| crystal | system | theory | remark | surface stress f along the 4.99 Å cell axis (f > 0 for tension) [N/m] | surface stress σs perpendicular to the 4.99 Å cell vector (negative if compressive) [N/m] | absolute off-diagonal component of the surface stress tensor, with one axis along the 4.99 Å cell edge [N/m] |
|---|---|---|---|---|---|---|
| 6-cation-layer α-Ga₂O₃(0001) slab (corundum, R3̄c) in vacuum | orientation given for a 5.0 × 5.0 × 13.4 Å bulk cell, each surface carrying 2 adsorbed H₂O per 22 Å² | r2SCAN+rVV10 | not checked against measurements | -1.59 | -1.31 | 1.41 |